DFT results

With PBE0@PBE, we obtain for alpha-GeTe in No. 160 a calculated smallest direct gap of 1.247 eV. With rev-vdW-DF2, we obtain for ordered W₀.₅Mo₀.₅SSe in No. 156 (+4.5% biaxial strain parallel to (0001)) a volume of 21 Å³ per atom.